Simulation summary

A Pt atom (bonded to 12 Pt at 2.71 to 2.83 Å; 4.5 Å into the electrode from the electrode's outer plane) in a stack of amorphous Al2O3 film between (111)-oriented platinum electrodes was studied in r²SCAN ΔSCF (remark: atoms' shifts narrowly missed their lab check; one small model of the interface), where its XPS binding-energy shift of Pt 4f referenced to the average line in the electrode's interior equals 0.02 eV. Within r²SCAN ΔSCF, a Pt atom (bonded to 9 Pt at 2.67 to 2.92 Å and 1 Hf at 3.44 Å; in the electrode's outer plane) in a stack of amorphous HfO2 film between (111)-oriented platinum electrodes (remark: atoms' shifts narrowly missed their lab check; one small model of the interface; the stack has a lower, rebuilt form) is found to have a XPS binding-energy shift of Pt 4f referenced to the average line in the electrode's interior of -0.15 eV. A Pt atom (bonded to 9 Pt at 2.73 to 2.83 Å; in the electrode's outer plane) in a stack of amorphous ZrO2 between Pt(111) electrodes was studied in LAK ΔSCF on r²SCAN geometries (remark: atoms' shifts narrowly missed their lab check; one small model of the interface), where its XPS binding-energy shift of Pt 4f referenced to the average line in the electrode's interior equals -0.15 eV.